DFT results

At the DFT-PBEsol level, Ni solute substituting for Ta at the 71° mixed dislocation with Burgers vector 1/2⟨111⟩ in Ta in Im-3m, cubic (Burgers vector 1/2⟨111⟩, line along ⟨111⟩, glide plane (110), one defect per 8.5 Å of line) shows a shortest bond length of Ni at the dislocation core of 2.47 angstrom, a net charge of Ni at the dislocation core from Löwdin population analysis of 0.50 e, a separation between the most favourable binding site and the centre of the dislocation core of 1.5 angstrom and an excess Voronoi cell volume at its preferred segregation site in the solute-free core of -4.4 %.

According to DFT-r2SCAN, Ni_Ga at the Ga core of the Frank partial bounding an intrinsic stacking fault in GaAs in F-43m, cubic (Burgers vector 1/3⟨111⟩, line along ⟨110⟩, fault plane (111), lowest core structure found, one defect per 16.0 Å of line) has a nearest-neighbor distance of Ni at the dislocation core, charge state 0 of 2.32 angstrom, a q_Löwdin(Ni) at the dislocation core, defect charge q = 0 of 0.67 e, a Hirshfeld magnetic moment of Ni at the dislocation core in charge state 0 of 0.68 μB, a distance of the lowest-energy site from the dislocation core centre, charge state 0 of 0.3 angstrom and a Voronoi excess volume, before segregation, of its most favourable core site at charge 0 of 9.4 %.

At the DFT-r2SCAN level, a single interstitial Ni atom in a-SiBCN:H with 8% H (charge +1, mean over cells' lowest sites) (remark: this method missed its lab check; the glass is a bond-switching model; the guest binds to a flaw of the glass in some cells; charge or spin leaves the guest in some cells) shows a distance from Ni to its nearest neighbor of 1.95 angstrom.

According to DFT-r2SCAN, interstitial Ni in amorphous TiSi2O6 (charge +1, mean over cells' lowest sites) (remark: this method missed its lab check; a learned potential made the glass) has a distance from Ni to its nearest neighbor of 1.90 angstrom.